Calculations on the gas-phase ligand-exchange reaction Ti(N(CH3)2)4 + SiH2Cl2 → TiH(N(CH3)2)3 + SiHCl2N(CH3)2 with PW6B95-D3(BJ)//ωB97X-D3(BJ) (remark: not checked against measurements) yield an enthalpy change at 298 K from the separated reactants to the singlet activated complex of step 2 of 2 of 20.8 kJ mol⁻¹.